DFT-PBEsol gives the (110) face of Mn2CdSi in No. 123 (3.9 Å thick film) a work function of 4.36 eV.
DFT-r2SCAN predicts that the (110) face of W2Mo in No. 67 (5.1 Å thick film) (remark: doubtful: it includes the strain energy of another functional's geometry) has a surface energy of 3.47 J/m².
DFT-PBEsol predicts that N_O in B4 zinc oxide (with 5.56% nitrogen) has a lattice constant a of 3.224 Å, a lattice constant c of 5.235 Å, a mean distance from the doped site to its 4 nearest neighbours of 1.926 Å and a change in volume per atom of -0.091 %.
DFT-PBE gives Zn_Ga (site 1 of 2) in Ga2AlInO6 in No. 146 (on 1 of 8 sublattice sites) (remark: doubtful) a net spin moment of the cell of 1 μB.
HSE06@PBE gives α-quartz silica a computed widest gap near the Fermi level of 7.814 eV and a computed gap between filled and empty levels of 7.814 eV. Experiment gives it a band gap of 9.0 eV (quartz, approximate).
MACE-MPA-0+D3(BJ) (machine-learned potential) gives neutral Vac_S in Mo4SSe4Te3 in No. 156 (48-atom supercell, referenced to the pure elements) a formation energy of 3.47 eV.
DFT-PBEsol gives SnGeSi4O12 in No. 21 a formation energy of -2.40 eV per atom.
PET-OMat-S (machine-learned potential) gives CoAl3 in No. 221 a volume of 13.6 Å³ per atom.
rSCAN gives a slab cut parallel to the (0001) plane of FeCo2 (≈12-Å-thick layer, film plane {111} in the underlying cubic frame, outermost Co exchanged for Pt) a work function of 5.13 eV.
SevenNet-0 (machine-learned potential) gives the (110) face of YPaO4 in No. 141 (5.7 Å thick film) a surface energy of 1.14 J/m².
DFT-PBEsol predicts that Sc3GaBAlN6 in No. 8 has a formation energy of -1.24 eV per atom.
DFT (LDA) predicts that the (100) face of HfPtSi2 in No. 31 (8.2 Å thick film) has a density of states within about 0.2 eV of the Fermi level of 0.395 states/eV per atom.